First-principles data

revTPSS gives Nb2SiC (P63/mmc) (+1% biaxial strain in the (0001) plane) a density of states within about 0.2 eV of the Fermi energy of 0.338 states/eV per atom.

mBEEF gives tetragonal YPt2B2C (yttrium platinum borocarbide) (I4/mmm) (under uniaxial strain of -2% in the [001] direction) a density of states within about 0.2 eV of the Fermi energy of 0.318 states/eV per atom.

HSE06 hybrid DFT predicts that trigonal Ba2 Pb1 Te3 (P-3m1) has an electron effective mass of 0.27 m_e.

r2SCAN meta-GGA gives tetragonal Mn1 N1 Pb2 Sb1 (P4/mmm) (remark: not the ground state) a theoretical density of 8.707 g/cm3, a nearest-neighbor distance averaged over all atoms of 2.535 angstrom, an a of 5.465 angstrom, a lattice parameter c of 3.865 angstrom and an average nearest-neighbor distance at the 2-coordinate Mn site of 1.932 angstrom.

SevenNet-0 (machine-learned potential) predicts that tetragonal F1 H5 Na2 Sn1 (I4mm) (remark: doubtful: it relaxed to a cell whose proportions differ from the given one's by over 8%) has a formation energy per atom of -0.41 eV atom⁻¹.

r²SCAN+D3(BJ) gives monoclinic Br4 Cu1 In1 (C2/m) (biaxial ε_∥ = -1.2%, (100) plane) a volume per atom of 26.3 Å³/atom.

vdW-DF2 gives tetragonal Co4 Rh1 (I4/m) (at p = 16 GPa) a volume per atom of 11.6 Å³/atom.

r2SCAN meta-GGA gives tetragonal Ca1 Sr1 Te4 (P4/nbm) (under uniaxial strain of -0.8% in the [110] direction) a calculated band gap of 0.35 eV.

HSE06 hybrid DFT gives orthorhombic Al1 N1 Zr3 (Cmcm) (under uniaxial strain of +3% in the [001] direction) a density of states within about 0.2 eV of the Fermi energy of 0.371 states/eV per atom, a strain energy per atom of 10.23 meV per atom and a uniaxial stress σ (positive in tension) of 6.113 GPa.

r2SCAN meta-GGA gives tetragonal Cl1 Lu1 O4 Sb2 (P4/mmm) a wavenumber of the lowest-lying optical phonon at the Brillouin zone centre (negative if imaginary) of 72.84 cm-1.

DFT (PBEsol) predicts that CoNi2Zn (P4/mmm) (remark: doubtful) has a magnetocrystalline anisotropy K per atom (K > 0 for an easy axis) of -0.017 meV per atom and a MAE per unit volume (positive for easy-axis anisotropy) of -0.244 MJ/m³.

HSE06 hybrid DFT gives tetragonal C2 Si1 Ti1 (P-4m2) (remark: without LO-TO splitting) a highest phonon wavenumber at q = 0 (without LO–TO splitting) of 793 cm-1.